Simulation summary

BaSrAg2BiSb (Imm2); DFT (LDA); calculated band gap: 0.00 eV